Computed values

Compound; Symmetry; Functional; Remark; Result
praseodymium aluminum garnet (Pr₃Al₅O₁₂); -; HSE06 hybrid DFT; 4f levels left out; calculated direct band gap 5.27 eV
tetragonal Li₂ZnO₂; P4₂/nmc; HSE06 hybrid DFT; -; "calculated direct band gap 4.25 eV; theoretical density 3.83 g/cc; energy above the lowest-energy combination of other phases 40 meV/atom"
tetragonal LiCa₄Sb₂N; I4̄m2; HSE06 hybrid DFT; -; "calculated direct band gap 1.32 eV; calculated band gap in the presence of spin-orbit coupling 1.00 eV"
tetragonal NaLiS; P4/nmm; HSE06 hybrid DFT; -; "calculated direct band gap 4.20 eV; theoretical density 1.97 g/cc; energy above the lowest-energy combination of other phases -8 meV/atom"